At the PBEsol level, N_i^× in triclinic Ta5Cu4Ge4 (P-1, No. 2) (26-atom cell, from the pure elements) (remark: doubtful: it relaxed to a cell whose proportions differ from the given one's by over 8%) shows a ΔEf of -0.69 eV.
At the PET-OMat-S (machine-learned potential) level, V_Cd^× (site 1 of 2) in orthorhombic Mg3Cd3Zn2O8 (Amm2, No. 38) (32-atom cell, from the pure elements) shows a ΔEf of 3.14 eV.
According to PET-OMat-S (machine-learned potential), V_Cs^× (site 2 of 2) in trigonal CsC (P31m, No. 157) (36-atom cell, C-rich) has a ΔEf of 1.66 eV.
According to r2SCAN, Ga_Ru^× in rhombohedral MgSc4RuGa2 (R-3m, No. 166) (32-atom cell, from the pure elements) has a ΔEf of -0.29 eV.
According to PET-MAD-S 1.6 (machine-learned potential), Zn_Ti^× (11-fold site) in hexagonal Ti6ZnTe2 (P-62m, No. 189) (27-atom cell, from the pure elements) has a ΔEf of 1.34 eV.
According to HSE06, a neutral B interstitial in PdCuSn4 (Fmmm) (24-atom cell, from the pure elements) (remark: doubtful: it includes the strain energy of another functional's geometry) has a ΔEf of 2.56 eV.
According to vdW-DF-cx, Ga_Al^× (site 1 of 4) in orthorhombic Ga3Al4As6Sb (Imm2, No. 44) (28-atom cell, from the pure elements) (remark: doubtful: it includes the strain energy of another functional's geometry) has a ΔEf of 0.34 eV.
At the vdW-DF3-opt2 level, v_Ta^× (next to 6 Ge, 7 Ta and 1 V) in orthorhombic Ta9VGe6 (Amm2, No. 38) (32-atom cell, from the pure elements) (remark: doubtful: it includes the strain energy of another functional's geometry) shows a ΔEf of 0.82 eV.
According to r²SCAN+D3(BJ), Ru_Ta^× (14-fold site) in tetragonal Ta3WRu2 (P4/mmm, No. 123) (24-atom cell, from the pure elements) has a ΔEf of 1.30 eV.
According to r²SCAN+SOC, V_Pd^× (site 2 of 5) in tetragonal HfPd14Ag (P4/mmm, No. 123) (32-atom cell, from the pure elements) has a ΔEf of 1.10 eV.
At the PBEsol level, V_Ta^× (site 3 of 3) in tetragonal Ta3Mo2Cr3N4 (P4mm, No. 99) (48-atom cell, from the pure elements) shows a ΔEf of 3.65 eV.
At the MACE-MPA-0 (machine-learned potential) level, a neutral N vacancy (site 2 of 4) in In3N2P (P3m1) (36-atom cell, from the pure elements) shows a ΔEf of 0.63 eV.
At the r2SCAN level, V_Ti^× in tetragonal Ti2TaGe2 (P4/mbm, No. 127) (30-atom cell, from the pure elements) shows a ΔEf of 3.30 eV.
At the rVV10 level, a neutral Se vacancy (site 5 of 6) in In2Ga2SSe3 (P3m1) (48-atom cell, from the pure elements) shows a ΔEf of 2.74 eV.
At the r²SCAN+SOC level, a neutral Cu vacancy (next to 2 Cu, 4 In and 6 Ni) in Ni5Cu3In4 (P2/m) (24-atom cell, from the pure elements) shows a ΔEf of 0.95 eV.
According to LDA, Ge_S^× (next to 1 Cr, 1 Cu and 2 Ge) in monoclinic CuCrGeS4 (C2/m, No. 12) (28-atom cell, from the pure elements) (remark: doubtful: it includes the strain energy of another functional's geometry) has a ΔEf of 2.44 eV.